GGA-PBEsol predicts that chalcopyrite MgSiP$_{2}$ has a unit-cell parameter a of 5.735 Å, a cell parameter along the c axis of 10.07 Å, a mass density of 2.292 g/cm3, a mean nearest-neighbour (NN) spacing of 2.322 Å and an average distance d$_{avg}$ from P to the 2 nearest atoms of 2.248 Å. In the lab, it shows a = 5.718 Å (chalcopyrite, 298 K) and a density of 2.29 g/cm³ (chalcopyrite, from lattice constants).